Relaxed structures from a DFT study of Os on Ge's site in GeO2 (P42/mnm)

They can include metastable forms and reference structures, such as a clean host or a free molecule. Learned potentials proposed many of the starting structures, and made any amorphous part.

A periodic cell (Ge47O96Os, charge -1, net moment 1 μB), relaxed in HSE06:
144
Lattice="0 8.8233 8.6103 8.8233 0 -8.6103 0 8.8233 -8.6103" pbc="T T T"
O 7.457 7.457 -14.339
O 7.973 5.269 -12.917
Ge 6.618 6.617 -12.916
O 5.27 7.972 -12.917
O 7.968 9.679 -12.883
Ge 6.615 11.031 -12.909
Ge 8.817 4.411 -11.483
O 7.469 7.468 -11.473
Ge 4.411 8.817 -11.483
O 5.762 10.176 -11.476
O 7.471 11.885 -11.476
O 3.566 9.676 -10.052
O 7.971 14.08 -10.052
O 7.966 5.266 -10.044
Ge 6.616 6.616 -10.046
O 5.266 7.966 -10.044
O 7.969 9.678 -10.038
Ge 6.614 11.033 -10.044
O 5.267 12.379 -10.049
O 7.476 3.05 -8.612
Ge 4.412 4.412 -8.612
Ge 8.818 4.402 -8.612
O 5.764 5.763 -8.612
O 3.05 7.476 -8.612
O 7.471 7.47 -8.612
Ge 4.403 8.818 -8.612
O 5.762 10.175 -8.612
O 7.472 11.884 -8.612
Ge 6.631 2.192 -7.162
O 5.267 3.556 -7.177
O 3.557 5.267 -7.177
O 7.966 5.266 -7.179
Ge 2.193 6.631 -7.162
Ge 6.616 6.616 -7.178
O 5.266 7.966 -7.179
O 3.566 9.676 -7.171
O 7.969 9.678 -7.185
Ge 2.218 11.041 -7.172
Ge 6.614 11.033 -7.179
O 5.267 12.379 -7.174
O 7.971 14.08 -7.171
Ge 6.606 15.429 -7.172
O 7.934 0.889 -7.042
O 0.889 7.934 -7.042
O 5.734 1.372 -5.72
O 3.06 3.06 -5.741
O 7.451 3.089 -5.72
Ge 4.412 4.411 -5.743
Ge 8.817 4.411 -5.74
O 1.372 5.734 -5.72
O 5.763 5.763 -5.741
O 3.089 7.451 -5.72
O 7.469 7.468 -5.75
Ge 0 8.823 -5.709
Ge 4.411 8.817 -5.74
O 1.367 10.19 -5.728
O 5.762 10.176 -5.747
O 3.067 11.89 -5.739
O 7.471 11.885 -5.747
Ge 4.412 13.235 -5.741
O 5.756 14.579 -5.739
Ge 2.206 2.206 -4.307
O 5.263 3.56 -4.302
O 3.56 5.263 -4.302
O 7.973 5.269 -4.306
Ge 2.208 6.615 -4.298
Ge 6.618 6.617 -4.307
O 0.856 7.967 -4.272
O 5.27 7.972 -4.306
O 3.554 9.674 -4.307
O 7.968 9.679 -4.341
Ge 2.206 11.029 -4.306
Ge 6.615 11.031 -4.314
O 0.851 12.377 -4.307
O 5.263 12.383 -4.311
O 3.56 14.086 -4.311
O 3.067 3.067 -2.873
Ge 4.412 4.411 -2.872
O 1.353 5.761 -2.865
O 5.756 5.756 -2.873
O 3.062 7.471 -2.865
O 7.457 7.457 -2.884
Ge 0 8.823 -2.856
Ge 4.413 8.829 -2.873
O 1.355 10.178 -2.863
O 5.734 10.195 -2.893
O 3.06 11.883 -2.872
O 7.451 11.912 -2.893
Ge 0.006 13.236 -2.873
Ge 4.412 13.235 -2.87
O 1.372 14.557 -2.893
O 5.763 14.586 -2.872
O 3.089 16.274 -2.893
O 7.934 9.712 -1.57
O 0.889 16.757 -1.57
Ge 6.631 11.016 -1.451
Ge 2.193 15.454 -1.451
Ge 2.218 2.217 -1.441
O 0.853 3.566 -1.442
O 3.557 5.267 -1.439
Ge 2.21 6.614 -1.434
Ge 6.606 6.606 -1.441
O 0.855 7.968 -1.428
O 5.257 7.97 -1.442
O 3.558 9.681 -1.434
Ge 2.207 11.03 -1.435
O 0.858 12.38 -1.434
O 5.267 12.38 -1.435
O 3.557 14.09 -1.435
Os 0 0 -0.001
O 1.405 1.404 -0.001
O 3.082 3.082 -0.001
Ge 4.412 4.411 -0.001
O 5.741 5.741 -0.001
O 1.352 5.762 -0.001
O 7.419 7.419 -0.001
O 3.061 7.472 -0.001
Ge 0 8.823 -0.001
Ge 4.421 8.829 -0.001
O 1.353 10.176 -0.001
O 5.774 10.17 -0.001
O 3.06 11.883 -0.001
Ge 0.006 13.244 -0.001
O 1.347 14.597 -0.001
O 0.853 3.566 1.439
O 3.556 5.267 1.437
Ge 2.21 6.614 1.431
O 0.855 7.968 1.426
O 5.257 7.97 1.439
O 3.557 9.681 1.431
Ge 2.207 11.03 1.433
O 0.858 12.38 1.431
O 1.353 5.761 2.863
O 3.062 7.471 2.863
Ge 0 8.823 2.854
Ge 4.413 8.829 2.871
O 1.355 10.178 2.861
Ge 0.006 13.236 2.871
Ge 2.208 6.615 4.296
O 0.856 7.967 4.27
O 3.554 9.674 4.304
O 0.851 12.377 4.304
Ge 0 8.823 5.706
O 1.367 10.19 5.726
